Calculated properties

Cu (Fm-3m), Se atom adsorption on the (111) surface, close-packed, square-faceted A steps separated by 12.4 Å terraces on unreconstructed vicinal (557), one Se for every 7.6 Å of step
functional: RPBE on rescaled PBEsol geometries
remark: not checked against measurements
step binding energy (most stable step site vs. most stable terrace site, positive if the step is favored): 0.37 eV
change in step energy per unit length on moving Se from the terrace to the step: -47 meV/Å
log₁₀(θ_step/θ_terrace) for the most favorable step and terrace sites in the dilute Boltzmann limit at 25 °C: 6.2
log₁₀(θ_step/θ_terrace) for the most favorable step and terrace sites in the dilute Boltzmann limit at 200 °C: 3.9
log₁₀(θ_step/θ_terrace) for the most favorable step and terrace sites in the dilute Boltzmann limit at 400 °C: 2.8

Mo (Im-3m), solute Mn on the (110) surface, unreconstructed, with the step along [1-11], on the vicinal (5 4 -1) surface with terraces 11.5 Å wide, one Mn per 8.1 Å of step
functional: RPBE on rescaled PBEsol geometries
remark: not checked against measurements; a single point with large forces left, so relaxing it would change the energy
step binding energy (most stable step site vs. most stable terrace site, positive if the step is favored): 0.16 eV
change in step energy per unit length on moving Mn from the terrace to the step: -20 meV/Å
log₁₀(θ_step/θ_terrace) for the most favorable step and terrace sites in the dilute Boltzmann limit at 25 °C: 2.7
log₁₀(θ_step/θ_terrace) for the most favorable step and terrace sites in the dilute Boltzmann limit at 200 °C: 1.7
log₁₀(θ_step/θ_terrace) for the most favorable step and terrace sites in the dilute Boltzmann limit at 400 °C: 1.2